Simulation summary

formula  method  transition-state F–Si bond length for the bond being broken [angstrom]  ν‡ (magnitude of the imaginary frequency, fixed slab) [cm^-1]  net atomic Bader charges summed over the adsorbate in the transition state [e]  ZPE correction to E_a,fwd [eV]
SiHF2(ads) → SiHF(ads) + F(ads) on HfSi(210) (Si termination, b < c < a setting)  rev-vdW-DF2  2.39  142  -0.94  -0.04